Calculated properties

| Crystal | Symmetry | Case | Method | Remark | Result |
|---|---|---|---|---|---|
| BaCd | - | (110) slab, around 9 angstroms thick, outermost barium swapped out for strontium | DFT-LDA | - | mean density of states in a window of roughly ±0.2 eV centred on EF 0.839 states/eV per atom |
| hexagonal BaIr | P6_3/mmc, no. 194 | neutral V_Ir (site 1 of 2), supercell size: 32 atoms | r²SCAN | - | mean density of states in a window of roughly ±0.4 eV centred on EF 1.104 states/eV per atom |
| (100)-oriented tetragonal Zr4IrGa surface | I422, no. 97 | film thickness 13.2 Å | r2SCAN+SOC | - | WF 3.25 eV |
| orthorhombic Ti3C | Immm, no. 71 | - | GGA-PBEsol | - | V/N 14.2 Å3/atom |
| TiMo3Se5Te3 | P1 | neutral Se interstitial, 24-atom cell | r2SCAN+rVV10 | - | max. displacement of host atoms 2.630 angstrom |
| tetragonal lanthanum vanadate (LaVO4) | I4_1/a, no. 88 | (001) facet, film thickness 11.9 Å | DFT-LDA | - | CBM depth below vacuum 4.09 eV |
| cubic MgScRhPt | F-43m, no. 216 | neutral V_Pt, supercell size: 32 atoms | r²SCAN | - | mean density of states in a window of roughly ±0.4 eV centred on EF 0.433 states/eV per atom |
| (001)-oriented tetragonal YRh4Ge2 surface | P4_2/mnm, no. 136 | film thickness 9.6 Å | r2SCAN+SOC | doubtful: it includes the strain energy of another functional's geometry | surface energy per unit area 2.04 J m-2 |
| orthorhombic Sc2Pd5Al | Pbam, no. 55 | - | r²SCAN | - | lattice parameter a 5.591 angstrom; unit cell dimension b 10.96 angstrom; c-axis lattice parameter 4.116 angstrom |
| (100)-oriented orthorhombic AgCuAu2Sn2 surface | Immm, no. 71 | film thickness 4.0 Å | WC | doubtful | WF 4.09 eV |
| (110)-oriented tetragonal MoRh5Ga4 surface | P4/mmm, no. 123 | film thickness 8.1 Å | GGA-PBEsol | - | mean density of states in a window of roughly ±0.2 eV centred on EF 0.664 states/eV per atom |
| FePtNi6 | P-6m2 | - | GGA-PBEsol | - | E_f -0.05 eV per atom |